DFT results

r2SCAN on HSE06 geometries run on zinc-blende GaAs in F-43m, N on As's site next to interstitial H, charge 0, spin 1/2, about C3v symmetry finished: integrated spin density summed over all As sites = 0.27 electrons, integrated spin density summed over all Ga sites = 0.47 electrons, integrated spin density summed over all H sites = 0.19 electrons, integrated spin density summed over all N sites = 0.08 electrons